According to r2SCAN, tetragonal CeC2 (cerium dicarbide) (space group I4/mmm, tetragonal) has a density of states within about 0.2 eV of the Fermi level of 1.408 states/eV per atom and a mean Fermi velocity of 1.828 10⁵ m/s.
At the PBEsol level, WMoVC3 (space group P-6) shows a density of states within about 0.2 eV of the Fermi level of 0.476 states/eV per atom, a shear modulus (Hill average) of 222.9 GPa, a Young's modulus (Hill average) of 553.1 GPa, an elastic constant C11 of 594.2 GPa, an elastic constant C12 of 230.8 GPa and an elastic constant C13 of 175.6 GPa.
At the r2SCAN level, trigonal Ga3SbN3As (space group P3m1, trigonal) (with the lattice vectors of Ga3AlN3As) shows a density of states within about 0.2 eV of the Fermi level of 0.116 states/eV per atom.
According to HSE06, tetragonal intermetallic Rb2SrIn (space group P4/mmm, tetragonal) (remark: doubtful) has a density of states within about 0.2 eV of the Fermi level of 1.114 states/eV per atom and a mean Fermi velocity of 2.827 10⁵ m/s.
According to r2SCAN+rVV10, orthorhombic hafnium vanadium nitride Hf3VN4 (space group Pmmm, orthorhombic) (with the lattice vectors of Hf3TiN4) has a density of states within about 0.2 eV of the Fermi level of 0.237 states/eV per atom, a spin polarisation near the Fermi level of -12.54 % and a largest spin moment on one atom of 1.947 μB.
According to r2SCAN+D3(BJ), orthorhombic intermetallic BaY (space group Cmmm, orthorhombic) has a density of states within about 0.2 eV of the Fermi level of 1.714 states/eV per atom, a mean Fermi velocity of 2.323 10⁵ m/s, a Drude plasma energy (mean over directions) of 2.947 eV and a resistivity times mean free path, ρλ (mean over directions) of 19.21 10⁻¹⁶ Ω m².
At the LDA level, hexagonal Cs4Hg2PAs (space group P-6m2, hexagonal) shows a density of states within about 0.2 eV of the Fermi level of 0.701 states/eV per atom.
According to r2SCAN, cubic intermetallic Mg2LuAg (space group F-43m, cubic) has a density of states within about 0.2 eV of the Fermi level of 0.531 states/eV per atom, a mean Fermi velocity of 5.313 10⁵ m/s, a shear modulus (Hill average) of 27.77 GPa, a Young's modulus (Hill average) of 72.07 GPa, an elastic constant C11 of 76.06 GPa and an elastic constant C12 of 50.98 GPa.
According to r2SCAN, tetragonal intermetallic InSn (space group P4/mmm, tetragonal) (external pressure of 1 GPa) has a density of states within about 0.2 eV of the Fermi level of 0.478 states/eV per atom and a mean Fermi velocity of 12.15 10⁵ m/s.
According to rSCAN, tetragonal intermetallic VAu4 (space group I4/mmm, tetragonal) (ε_biax = +3% in the (001) plane, all other strains zero) has a density of states within about 0.2 eV of the Fermi level of 0.676 states/eV per atom.
According to PBEsol, hexagonal tantalum hafnium molybdenum phosphide Ta2Hf2MoP5 (space group P-6m2, hexagonal) (with the lattice vectors of Ta2Nb2MoP5) has a density of states within about 0.2 eV of the Fermi level of 0.563 states/eV per atom.
At the PBEsol level, ScZrRuPt (space group F-43m) shows a density of states within about 0.2 eV of the Fermi level of 0.738 states/eV per atom and a mean Fermi velocity of 4.469 10⁵ m/s.
According to PBEsol, orthorhombic zirconium tantalum niobium germanide Zr2TaNbGe2 (space group Immm, orthorhombic) (ε_biax = +3% in the (001) plane, all other strains zero) has a density of states within about 0.2 eV of the Fermi level of 0.522 states/eV per atom, an energy relative to the unstrained cell of 36.19 meV/atom and a mean in-plane stress, positive in tension of 9.764 GPa.
At the rev-vdW-DF2 level, tetragonal strontium gallium nitride SrGaN (space group P4/nmm, tetragonal) shows a density of states within about 0.2 eV of the Fermi level of 0.170 states/eV per atom.
According to LDA, tetragonal iron gallium selenide FeGa2Se4 (space group P-42m, tetragonal) (remark: not the ground state) has a density of states within about 0.2 eV of the Fermi level of 0.357 states/eV per atom, a spin polarisation near the Fermi level of -99.70 % and a largest spin moment on one atom of 3.349 μB.
At the LDA level, cubic intermetallic WMoPtAl (space group F-43m, cubic) (with the lattice vectors of WMoNiAl) shows a density of states within about 0.2 eV of the Fermi level of 0.718 states/eV per atom and a mean Fermi velocity of 3.410 10⁵ m/s.
According to OFR2, orthorhombic intermetallic IrRu3 (space group Pmmm, orthorhombic) has a density of states within about 0.2 eV of the Fermi level of 0.952 states/eV per atom and a mean Fermi velocity of 5.708 10⁵ m/s.
At the BLYP level, tetragonal LiO (dilithium peroxide) (space group P42/mmc, tetragonal) shows a density of states within about 0.2 eV of the Fermi level of 0.500 states/eV per atom, a Drude plasma energy (mean over directions) of 5.545 eV, a Drude plasma energy (along c) of 9.385 eV, a resistivity times mean free path, ρλ (mean over directions) of 12.62 10⁻¹⁶ Ω m², a resistivity times mean free path, ρλ (in the basal plane) of 43.47 10⁻¹⁶ Ω m² and a resistivity times mean free path, ρλ (along c) of 5.215 10⁻¹⁶ Ω m².
According to SOGGA11, hexagonal intermetallic PtCuAl2 (space group P-6m2, hexagonal) has a density of states within about 0.2 eV of the Fermi level of 0.344 states/eV per atom, a Drude plasma energy (mean over directions) of 6.290 eV, a Drude plasma energy (in the basal plane) of 5.561 eV, a Drude plasma energy (along c) of 7.540 eV, a resistivity times mean free path, ρλ (mean over directions) of 11.17 10⁻¹⁶ Ω m² and a resistivity times mean free path, ρλ (in the basal plane) of 11.79 10⁻¹⁶ Ω m².
At the r2SCAN+SOC level, hexagonal Ba2Zn2SiAl (space group P-6m2, hexagonal) shows a density of states within about 0.2 eV of the Fermi level of 0.520 states/eV per atom.
At the PBEsol level, hexagonal cerium copper germanide CeCuGe (space group P63/mmc, hexagonal) (remark: doubtful) shows a density of states within about 0.2 eV of the Fermi level of 2.420 states/eV per atom.
According to PBEsol, orthorhombic intermetallic VRh (space group Cmmm, orthorhombic) has a density of states within about 0.2 eV of the Fermi level of 0.830 states/eV per atom, a mean Fermi velocity of 2.698 10⁵ m/s, a shear modulus (Hill average) of 95.35 GPa, a Young's modulus (Hill average) of 254.5 GPa, a Poisson's ratio (Hill average) of 0.335 and a longitudinal speed of sound in a polycrystal of 6.287 km/s.
At the TM level, tetragonal intermetallic MgZrRuAu (space group P4mm, tetragonal) shows a density of states within about 0.2 eV of the Fermi level of 0.546 states/eV per atom and a mean Fermi velocity of 4.144 10⁵ m/s.
According to PBEsol, rhombohedral AgSiAs (space group R3m, rhombohedral) (with the lattice vectors of AgSiP) has a density of states within about 0.2 eV of the Fermi level of 0.058 states/eV per atom.